Task: estimate the r2SCAN+D3(BJ) result for CsAgOsO4 (I-4).
Answer: lowest zone-center optical phonon frequency (negative if imaginary) 51.93 cm⁻¹

Task: estimate the PBEsol result for Y2SSe2 (Immm) (-3% biaxial strain in the (100) plane).
Answer: computed lowest direct bandgap 1.394 eV